Computed values

Q: What does LAK on r²SCAN geometries give for an In atom (bonded to 6 O and 1 H; to 6 O without the defect; 2.28 Å from the defect) at an O vacancy holding two H (charge 0; as two H on metals; the missing O was bonded to 2 In and 1 Zn; nearest metals Zn at 1.9 Å, In at 2.2 Å, In at 2.4 Å, Zn at 3.2 Å and In at 3.4 Å) in amorphous InZnO_x (In/Zn = 5/1) (remark: such values missed their lab check, which had only other elements; a learned potential made the glass; the structure isn't a minimum in HSE06)?
A: The ¹¹⁵In quadrupole coupling C_Q (eQV_zz/h) is -284 MHz.

Q: What does r²SCAN + Kubo-Greenwood on PBEsol geometries give for a random distribution of Si on the Zr sublattice of Zr2Si (I4/mcm) (6.2 per 100 lattice sites, or 9% of the Zr sites, atoms at rest, averaged over directions)?
A: The residual electrical resistivity is 116 μΩ cm and the residual electrical resistivity normalized by defect concentration is 19 μΩ cm per % of sites.

Task: estimate the r2SCAN meta-GGA result for the niobium-silicon pair (Nb_Hf–Si_Hf) in m-HfO2 (in its lowest form at each charge) (remark: not checked against measurements).
Answer: algebraically smallest eigenvalue of Pij, the elastic dipole tensor, in the +1 charge state with EF at the valence-band edge (positive if the crystal expands) -20.4 eV, second-largest principal value of the elastic dipole tensor Pij at q = +1 with the Fermi level at the valence band edge (positive sign for expansion) -3.0 eV and largest principal elastic dipole component, q = +1, Fermi level referenced to and set at the VBM (positive sign for lattice dilation) 0.6 eV

Task: estimate the HSE06 ΔSCF on r²SCAN+rVV10 geometries result for an O atom (bonded to S) of intact adsorbed MeSO3H on SiO2 (amorphous, dried, strained and exposed Si, free OH: 1.4/nm²) (coverage 0.69 per nm²) (remark: not checked against measurements; one small patch, and a learned potential made the glass; the surface is metastable, as it has a lower form; at best metastable, as a reacted form is lower).
Answer: core-level O 1s binding-energy shift (relative to O bonded to S in gaseous MeSO3H, 1.43 Å from its heavy neighbour) 0.52 eV

Task: estimate the r²SCAN on HSE06 geometries result for the tin-oxygen pair (Sn_In–O_i) in c-In2O3 (charge 0, spin 1/2, on the In site with 6 O at a mean 2.19 Å, about C1 symmetry, nucleus: O with 4 In at 2.08 to 2.25 Å, 2.52 Å from the atom with the most spin) (remark: this charge is never the stable one; in a test radical the isotropic part was over 25% off the all-electron value).
Answer: ¹⁷O A_iso -7.74 MHz and axial component of the ¹⁷O hyperfine tensor, (A∥ − A_iso)/2 -5.63 MHz

Q: What does HSE06 hybrid DFT give for a (V_O + 2F) defect near the interface of Al2O3 with the In0.5Ga0.5As(110) substrate (0.3 Å into the amorphous Al2O3 from interface 1, the upper (110) face of In0.5Ga0.5As against Al2O3) (remark: one site in one model; includes a wider rearrangement of the stack; not checked against measurements)?
A: The binding energy against dissociation into 2 free F atoms (positive = bound), with charge 0 conserved is 9.24 eV, the energy gained on binding 2 isolated fluorine atoms, Fermi level at the VBM of In0.5Ga0.5As is 9.24 eV, the binding energy relative to 2 free F atoms (positive if bound), Fermi level at mid-gap of In0.5Ga0.5As is 9.24 eV and the energy released on binding 2 free F atoms, EF = E_CBM of In0.5Ga0.5As is 9.24 eV.

Q: What does r²SCAN on HSE06 geometries give for yttrium at the zirconium position (Y_Zr) in zircon (ZrSiO4) (charge +1, spin 1, about C1 symmetry, nucleus: O with 1 Si at 1.66 Å and 2 Zr at 2.13 to 2.81 Å, 5.08 Å from the atom with the most spin) (remark: in a test radical the isotropic part was over 25% off the all-electron value)?
A: The ¹⁷O A_iso is -37.4 MHz and the axial component of the ¹⁷O hyperfine tensor, (A∥ − A_iso)/2 is -38.8 MHz.

Task: estimate the RPBE//rev-vdW-DF2 result for Mo(N(CH3)2)4 adsorbed on Si-terminated tetragonal MoSi2(112) precovered with 4.8 CH3 per nm² (1.65 nm² cell) (remark: the same calculation in rev-vdW-DF2 missed its lab check on clean surfaces; an adsorbed state may be short-lived; it binds differently on the clean surface).
Answer: ΔE_ads relative to the clean surface (positive = weaker adsorption) 0.62 eV

Q: What does DFT (PBEsol) give for B diffusion along the Σ5 (310)[001] symmetric tilt grain boundary in fcc Rh (remark: the same calculation in r2SCAN missed its lab check)?
A: The segregation energy relative to the most stable site in bulk Rh (negative = favourable) is -1.28 eV.

Q: What does one-shot HSE06 on r²SCAN+rVV10 orbitals and geometries give for the 6-cation-layer free-standing (001) slab of C2/m θ-Al2O3 (indexed on a 11.8 × 2.9 × 5.6 Å cell, 2×1 cell, with 1 × (O replaced by 2 F) on each face per 34 Å² cell) (remark: not checked against measurements)?
A: The oxygen-to-fluorine substitution energy of the bare film per O replaced by 2 F (reactant HF, byproduct H2O, negative if favorable) is -2.337 eV and the ionization energy shift with respect to the bare film (referenced to the bulk band edge, average of both faces) is -1.54 eV.

Q: What does PBEsol (partly with r²SCAN force constants) + T-matrix and Boltzmann transport give for strontium at the gallium position (Sr_Ga) in beta-Ga2O3 (C2/m) (octahedral Ga site, charge -1, no free-carrier scattering, 1e20 defects/cm³, averaged over directions) (remark: the same calculation in r2SCAN missed its lab check on dopants that give free carriers)?
A: The lattice thermal conductivity at 300 K with defect scattering from the mass difference only is 16.8 W/m·K.

Task: estimate the r2SCAN meta-GGA result for AlAs (F-43m) with a substitutional germanium concentration of 1.4×10²¹ cm⁻³ (6.25% of the aluminum sublattice) (periodic array of neutral dopants, at the undoped r2SCAN lattice, no spin-orbit coupling) (remark: not checked against measurements; its carriers are neither clearly free nor bound).
Answer: mean energy of the minority-spin Ge s level in the conduction band (above the valence band edge) 1.90 eV, bottom of the minority-spin Ge s level in the conduction band (above the valence band edge) 1.63 eV, top of the minority-spin Ge s level in the conduction band (above the valence band edge) 2.03 eV, filling of the minority-spin Ge s level in the conduction band 13 % and share on Ge of the minority-spin Ge s level in the conduction band 29 %

Q: What does TASK give for an N vacancy with added S near the interface of SiO2 on the polar faces of GaN (1.3 Å into the GaN from interface 1, the Ga face, (0001), of GaN against SiO2) (remark: one site in one model; the defect moves or rebonds away from this site; the same calculation in HSE06 missed its lab check)?
A: The defect transition level (+1/0) above EV of GaN is 2.68 eV.

Task: estimate the r²SCAN+rVV10 on rescaled r²SCAN geometries result for one I atom captured by the Al monovacancy in PtAl2 (Fm-3m) (I next to 4 Pt and 6 Al) (remark: not checked against measurements; the lowest interstitial has a host atom off its site, which may take a high barrier to reach; in the undisturbed crystal it would dissolve less, bind to vacancies much more strongly and perhaps move faster).
Answer: ZPE-uncorrected E_bind(I_i–vacancy) with attraction taken as positive 1.64 eV and Eb(I–vacancy) for interstitial I (positive = bound, incl. r²SCAN ZPE) 1.63 eV

Task: estimate the r²SCAN+rVV10 result for the reaction Al-O + H2 → Al-H + H-O of one molecule with one Al-O bond in Al3O3N in the amorphous state (at one 1.84 Å bond picked as typical, with the attacked Al bonded to 3 O and 1 N, and the leaving O to 3 Al at angles of 112° and 141° to the bond) (remark: this method missed its lab check on reaction energies; a learned potential made the glass; other bonds change too; the search is unsure in glasses with a metal; the molecule falls apart with no barrier).
Answer: ΔEr with respect to the isolated gas molecule and the empty glass host (exothermic if < 0) 1.92 eV

Task: estimate the HSE06 hybrid DFT result for an N vacancy near the interface of amorphous Al2O3 on amorphous Si3N4 (4.1 Å into the amorphous Si3N4 from interface 2, at a site bonded to 2 Si) (remark: one site in one model; its rebonding leaves an atom further out short of a bond).
Answer: M_tot (spin) for charge state +3 0.00 μ_B and d_min(Si–Si) across the vacancy, q = +3 3.06 angstrom